Calculations on the band of the umbrella of CH3 bonded to N (4 modes per cell) at the reacting site after the step Hf-O-H* + SiH(NMe2)3 → Hf-O-SiH(NMe2)2* + HNMe2 (earlier: HfCl4 binds at O-H and loses Cl as HCl, then H2O replaces the grafted group's Cl with OH, releasing HCl (three times)) on α-cristobalite SiO₂(101) slab bearing 4.9 single silanols (≡Si-OH) per square nanometer of surface (computational cell 1.6 nm² in area) with rev-vdW-DF2 (remark: not checked against measurements; the product may have lower forms) yield an absolute IR intensity A per cell (E-field perpendicular to the surface) of 0.9 km/mol.